According to r2SCAN+rVV10, double-layer CrSe2 (remark: this method failed a lab check: work of separation) has a work of separation of 0.438 J/m².
At the r2SCAN+rVV10 level, a cubic NiAl(110)/L12 HfIr3(100) stack, coincidence cell 2 shows a work of separation of 4.79 J/m², a shortest distance across of 2.44 Å and a contact potential of -0.249 eV.